Computed values

Ga4NP3 (Pmm2) | PBEsol | lowest Γ-point phonon frequency excluding acoustic modes (imaginary reported as negative) 89.03 cm⁻¹
Cu7Al (Fm-3m) | r2SCAN | lowest Γ-point phonon frequency excluding acoustic modes (imaginary reported as negative) 108.5 cm⁻¹
Sr7CaAs4 (R3m) | HSE06 | lowest Γ-point phonon frequency excluding acoustic modes (imaginary reported as negative) 49.42 cm⁻¹
černýite (Cu2CdSnS4), at 3 GPa | PET-MAD-S 1.6 (machine-learned potential) | lowest Γ-point phonon frequency excluding acoustic modes (imaginary reported as negative) 55.83 cm⁻¹
VFeCoGa (F-43m), (001) biaxial strain, ε = +1.6% | SevenNet-0 (machine-learned potential) | lowest Γ-point phonon frequency excluding acoustic modes (imaginary reported as negative) 49.87 cm⁻¹
CsFeF6 (R-3m) | MACE-MPA-0 (machine-learned potential) (remark: doubtful: it relaxed to a cell whose proportions differ from the given one's by over 8%) | lowest Γ-point phonon frequency excluding acoustic modes (imaginary reported as negative) -44.85 cm⁻¹
CuCN (P6mm) | r²SCAN+D3(BJ) | lowest Γ-point phonon frequency excluding acoustic modes (imaginary reported as negative) 193.4 cm⁻¹
Zr2TiNi (P4mm) | MACE-MPA-0 (machine-learned potential) | lowest Γ-point phonon frequency excluding acoustic modes (imaginary reported as negative) 92.63 cm⁻¹
B20 MnSi (P213) | PBEsol | lowest Γ-point phonon frequency excluding acoustic modes (imaginary reported as negative) 214.8 cm⁻¹
HfTiGe2O8 (Cm) | r2SCAN | lowest Γ-point phonon frequency excluding acoustic modes (imaginary reported as negative) 101.1 cm⁻¹
InAu2ZnGa (P3m1) | r2SCAN | lowest Γ-point phonon frequency excluding acoustic modes (imaginary reported as negative) 34.56 cm⁻¹
Hg5Sn3Se8 (R-3m) | PET-OMat-S (machine-learned potential) | lowest Γ-point phonon frequency excluding acoustic modes (imaginary reported as negative) -27.27 cm⁻¹
BiTeF (P3m1), +0.8% uniaxial strain along [11-20] | r²SCAN+D3(BJ) | lowest Γ-point phonon frequency excluding acoustic modes (imaginary reported as negative) 70.06 cm⁻¹
Ti2Sn (I4/mmm), +3.6% [001]/[100] shear strain | PBEsol | lowest Γ-point phonon frequency excluding acoustic modes (imaginary reported as negative) 190.4 cm⁻¹
Sc2IrCu (Fm-3m), (110)-plane biaxial strain: +2.4%, cell clamped out of plane | PBEsol | lowest Γ-point phonon frequency excluding acoustic modes (imaginary reported as negative) 82.88 cm⁻¹
BaMgBiH (P4/nmm) | PBEsol | lowest Γ-point phonon frequency excluding acoustic modes (imaginary reported as negative) 58.84 cm⁻¹
GeSb2Te4 (R3m), uniaxial strain ∥ [11-20]: +1% | rVV10 | lowest Γ-point phonon frequency excluding acoustic modes (imaginary reported as negative) 31.62 cm⁻¹
MgGa2TiO6 (R3) | PBEsol | lowest Γ-point phonon frequency excluding acoustic modes (imaginary reported as negative) 153.7 cm⁻¹
TlCdBiCl6 (P312) | PBEsol | lowest Γ-point phonon frequency excluding acoustic modes (imaginary reported as negative) 27.09 cm⁻¹ | orientationally averaged electronic relative permittivity εr,∞ 3.748 | n_avg (long-wavelength limit, mean over directions) 1.936 | ne − no -0.089
Ti2Rh2AsP (P-4m2) | optB86b-vdW | lowest Γ-point phonon frequency excluding acoustic modes (imaginary reported as negative) 140.7 cm⁻¹
GaAs (P42/mnm), (001) biaxial strain, ε = +1.2% | PBEsol | lowest Γ-point phonon frequency excluding acoustic modes (imaginary reported as negative) 24.91 cm⁻¹
BaPdZn2Si (I4mm), +1.5% [110]/[001] shear strain | r2SCAN | lowest Γ-point phonon frequency excluding acoustic modes (imaginary reported as negative) 78.65 cm⁻¹
MgRh2ZnGa2 (P-3m1) | PET-MAD-S 1.6 (machine-learned potential) | lowest Γ-point phonon frequency excluding acoustic modes (imaginary reported as negative) 93.17 cm⁻¹
BaSrTe2 (R-3m), +3% uniaxial strain along [11-20], other dimensions held | PBEsol+D3 | lowest Γ-point phonon frequency excluding acoustic modes (imaginary reported as negative) 78.90 cm⁻¹